Calculated properties

crystal	symmetry	functional	result
C2H3N3O5SZn2	Pnma	r2SCAN + spin-orbit coupling	SOC-induced valence-band spin splitting 0.00 meV; k-linear spin-splitting coefficient of the valence band 0.00 eV Å; conduction-band spin splitting 0.00 meV; spin-splitting parameter α of the conduction band 0.00 eV Å
CsSn2Cl5	I4/mcm	r2SCAN + spin-orbit coupling	SOC-induced valence-band spin splitting 0.00 meV; k-linear spin-splitting coefficient of the valence band 0.00 eV Å; conduction-band spin splitting 0.00 meV; spin-splitting parameter α of the conduction band 0.00 eV Å
NaScV2O7	C2	r2SCAN + spin-orbit coupling	SOC-induced valence-band spin splitting 0.00 meV; conduction-band spin splitting 12 meV
2H-SrNiO3	-	r2SCAN + spin-orbit coupling	SOC-induced valence-band spin splitting 0.00 meV; k-linear spin-splitting coefficient of the valence band 0.00 eV Å; conduction-band spin splitting 0.00 meV; spin-splitting parameter α of the conduction band 0.00 eV Å
CaPdO3	Imma	r2SCAN + spin-orbit coupling	SOC-induced valence-band spin splitting 0.00 meV; k-linear spin-splitting coefficient of the valence band 0.00 eV Å; conduction-band spin splitting 0.00 meV; spin-splitting parameter α of the conduction band 0.00 eV Å
Cs4Rb2SbAs	P-6m2	r2SCAN + spin-orbit coupling	SOC-induced valence-band spin splitting 0.00 meV; conduction-band spin splitting 0.00 meV
NaSb2F7·H2O	P2_1/c	r2SCAN + spin-orbit coupling	SOC-induced valence-band spin splitting 0.00 meV; k-linear spin-splitting coefficient of the valence band 0.00 eV Å; conduction-band spin splitting 0.00 meV; spin-splitting parameter α of the conduction band 0.00 eV Å
RbTl3In2Br6	C2/m	r2SCAN + spin-orbit coupling	SOC-induced valence-band spin splitting 0.00 meV; k-linear spin-splitting coefficient of the valence band 0.00 eV Å; conduction-band spin splitting 0.00 meV; spin-splitting parameter α of the conduction band 0.00 eV Å
SrLaSe2F	P4/nmm	r2SCAN + spin-orbit coupling	SOC-induced valence-band spin splitting 0.00 meV; k-linear spin-splitting coefficient of the valence band 0.00 eV Å; conduction-band spin splitting 0.00 meV; spin-splitting parameter α of the conduction band 0.00 eV Å
AsTeSe2	P1	r2SCAN + spin-orbit coupling	SOC-induced valence-band spin splitting 37 meV; conduction-band spin splitting 25 meV; spin-splitting parameter α of the conduction band 0.30 eV Å
Rb3Tl3PbCl8	R-3m	r2SCAN + spin-orbit coupling	SOC-induced valence-band spin splitting 0.00 meV; k-linear spin-splitting coefficient of the valence band 0.00 eV Å; conduction-band spin splitting 0.00 meV; spin-splitting parameter α of the conduction band 0.00 eV Å
C4H11ClSi	Pna2_1	r2SCAN + spin-orbit coupling	SOC-induced valence-band spin splitting 0.00 meV; conduction-band spin splitting 0.00 meV